First-principles data

a mean-field microkinetic model on rev-vdW-DF2 (worse than guessing on published processes) predicts that thermal ALD of Ru on Ru(0001) from Ru(chd)(CO)3, then O2, then H2 (doses: 10 Pa for 2 s then 100 Pa for 10 s then 100 Pa for 10 s, with 5 s purges, chd: 1,3-cyclohexadiene) (remark: this model missed its lab check; the model has no sink for the precursor's carbon, so any that stays limits growth; no sign that the precursor is stable; rests on which adsorbates are assumed to crowd each other; the precursor may go on decomposing, so the real window may end far lower; the film may be impure; by-products leave only because the model's crowding weakens their binding) has a highest temperature of the ALD window, scanned from 50 to 400 °C of 100 °C.